Si₃Ge (P-4m2) with a substitutional N concentration of 2.5×10²⁰/cm³ (2.08% of Ge lattice sites), ordered alloy, periodic array of neutral dopants, at the undoped r2SCAN lattice, site symmetry m, no spin-orbit coupling | LAK on r2SCAN geometries (remark: not checked against measurements; another form is close in energy, and other methods may prefer it) | N-projected weight of the conduction-band edge 3.1 % | conduction band edge spin splitting (minority minus majority) -0.111 eV